Formula; Space group; Method; b-axis hole effective mass [mₑ]; m*_h,a [mₑ]
Mg2B2O6H2; P21/c; r²SCAN; 6.8; 24